Calculated properties

formula; case; method; remark; final-state contribution to the Si 2p core-level shift relative to the mean line inside defect-free amorphous SiO2 [eV]
amorphous SiO2 capped with amorphous ZrO2; "Si atom (bonded to 1 H at 1.44 Å and 3 O at 1.60 to 1.64 Å; bonded to the added H; 3.0 Å into the amorphous SiO2 from the interface) at interstitial H (charge -1; 2.5 Å into the amorphous SiO2 from the interface) in a stack"; PBEsol ΔSCF on HSE06 geometries; "atoms' shifts narrowly missed their lab check; one small model of the interface; the frozen core made Si's shifts 12% too large in test molecules"; -0.17